Simulation summary

- hexagonal Cu6AuIn (P-6m2, No. 187): r²SCAN (remark: metallic, and in good metals electrons carry most of the heat) bulk modulus divided by modulus of rigidity 3.68, longitudinal sound velocity 4.25 km s⁻¹, transverse sound velocity 1.90 km s⁻¹, Debye sound velocity v_D 2.14 km s⁻¹, Debye temperature 269 K, κ_min 0.79 W/m·K
- C10H12CuN4O4 (P21/c): r²SCAN+rVV10 magnetization M 0.00 Bohr magnetons per atom